Simulation summary

DFT-LDA gives Al₂As₂Sr (P6₃/mmc) (remark: doubtful: it includes the strain energy of another functional's geometry) an E_f of -0.69 eV/atom.
DFT (r2SCAN) predicts that BaCoO₈Se₂ (C2/m) has an E_f of -1.39 eV/atom.
DFT (PBEsol) predicts that InRh₂Sn (I4/mmm) has an E_f of -0.41 eV/atom.
DFT-LDA predicts that As₃BiS₆ (P2₁/m) (remark: doubtful: it includes the strain energy of another functional's geometry) has an E_f of -0.25 eV/atom.
hybrid DFT (HSE06) gives ordered Hg₀.₇₅Zn₀.₂₅Te (R3m) (remark: doubtful: it includes the strain energy of another functional's geometry) an E_f of -0.35 eV/atom.
PET-MAD-S 1.6 (machine-learned potential) gives Bi₅Cs₆SbSn₂ (P1) an E_f of -0.48 eV/atom.
DFT (r2SCAN) gives ordered AgGaS₀.₅Se₁.₅ (C2) an E_f of -0.57 eV/atom.
DFT (r2SCAN) gives Ru₂Si₄TiV₃ (Amm2) an E_f of -0.56 eV/atom.
hybrid DFT (HSE06) predicts that ordered Sn₁.₅Si₅.₅C (P3m1) has an E_f of 0.38 eV/atom.
rVV10 predicts that a sheet of ScGeSe3 (Cmc21) (1 layer) has an E_f of -0.84 eV/atom.
r2SCAN+SOC gives Cd₂RaSb₂ (P3̄m1) (remark: doubtful: it includes the strain energy of another functional's geometry) an E_f of -0.64 eV/atom.
DFT (PBEsol) predicts that sillimanite (Al₂O₅Si) has an E_f of -2.99 eV/atom. When it is measured, the formation enthalpy is -2584 kJ/mol (sillimanite, 298 K, optimised to fit calorimetry and reversal experiments, calorimetry plus phase equilibria).
DFT (r2SCAN) gives ordered ZrRhIn₀.₇₅Ga₀.₂₅ (Imm2) an E_f of -0.60 eV/atom.
DFT (PBEsol) gives Sr2SbBr (I41/amd) an E_f of -1.55 eV/atom.
hybrid DFT (HSE06) predicts that Ba2Ag6In (P-3m1) has an E_f of -0.20 eV/atom.
PET-OMat-S (machine-learned potential) predicts that Al₃IrNb₂ (P6₃/mmc) has an E_f of -0.61 eV/atom.